Computed values

We ran optB88-vdW on the (10-10) facet of AuCuSn$_{2}$ (P-3m1, #164) (7.3 Å thick layer) and found that its electron work function is 4.22 eV. We ran r2SCAN on a Ge-on-Sb substitution (Ge$_{\mathrm{Sb}}$) in Bi$_{2}$SbSe$_{3}$ (P-3m1, #164) (1/4 substitution) and found that its electronic density of states near the Fermi level (within about 0.4 eV) is 0.517 states/eV per atom. We ran PBEsol on the (11-20) surface of Al2AsBi (R3m) (4.2 Å film) and found that its mean nearest-neighbour distance is 2.491 Å, its z$_{max}$ − z$_{min}$ of the slab's atomic positions is 3.119 Å and its shortest interatomic distance d$_{min}$ is 2.410 Å. We ran vdW-DF on the (001) facet of rutile vanadium dioxide (P4$_{2}$/mnm, #136) (7.0 Å thick layer) and found that its electronic density of states near the Fermi level (within about 0.2 eV) is 0.455 states/eV per atom, its spin polarisation near the Fermi level is 98.09 % and its largest local spin magnetic moment μ$_{spin}$ is 1.026 μ_B. When NaLiGe$_{4}$N$_{6}$ (Cm, #8) is calculated with PBEsol, the mean atomic volume is 11.7 A^3/atom. We ran PBEsol on the (0001) facet of Co$_{3}$Si (P6$_{3}$/mmc, #194) (5.9 Å thick layer) and found that its surface formation energy is 2.19 J m⁻². We ran rev-vdW-DF2 on a sheet of GeBi$_{2}$S$_{2}$Te$_{2}$ (R3m, #160) (thickness 1 layer) (remark: doubtful) and found that its E$_{vac}$ − E$_{VBM}$ is 5.49 eV. When Ga$_{5}$N$_{2}$PAs$_{2}$ (Cm, #8) is calculated with SevenNet-l3i5 (machine-learned potential), the mean atomic volume is 17.5 A^3/atom. We ran PET-OMAD-S (machine-learned potential) on Cd$_{2}$Zn$_{2}$TeSe$_{3}$ (R3m, #160) and found that its K$_{0}$ is 52 GPa. When the (001) facet of ordered Zr$_{0.5}$Ti$_{0.5}$O$_{2}$ (P2/c, #13) (10.3 Å thick layer) is calculated with HSEsol, the E$_{vac}$ − E$_{VBM}$ is 7.27 eV. When the (10-10) facet of wurtzite aluminum nitride (P6$_{3}$mc, #186) (10.8 Å thick layer) is calculated with HSE06@PBE, the E$_{vac}$ − E$_{VBM}$ is 6.58 eV. Measurements on AlN (P63mc) find an ionisation energy of 9.5 eV (air-exposed epitaxial film, unchanged after sputter and anneal, synchrotron ARUPS). When the (11-20) facet of B$_{2}$NP (R3m, #160) (4.4 Å thick layer) is calculated with vdW-DF2 (remark: doubtful: it includes the strain energy of another functional's geometry), the surface formation energy is 0.83 J m⁻². When Al2SbAs (P-4m2) is calculated with MACE-MPA-0 (machine-learned potential), the K$_{0}$ is 60 GPa. We ran PBEsol on YFe$_{2}$Si$_{2}$ (I4/mmm, #139) and found that its lattice constant a is 3.918 Å, its lattice parameter c is 9.434 Å, its mass per unit volume is 5.888 g/cm3, its mean nearest-neighbour distance is 2.404 Å and its shortest interatomic distance d$_{min}$ is 2.243 Å. In experiments on YFe2Si2 (I4/mmm), a = 3.907, c = 9.927 Å (ThCr2Si2 type). We ran PBEsol on a (100) film of ordered PtGe$_{0.5}$Si$_{0.5}$ (approximately 7 Å in thickness, {110}-oriented with respect to the parent tetragonal axes) (remark: doubtful) and found that its electron work function is 5.01 eV. When PdPtSe$_{2}$S$_{2}$ (P-1, #2) is calculated with PBE (remark: doubtful: it includes the strain energy of another functional's geometry), the formation energy from the elements is -0.26 eV per atom.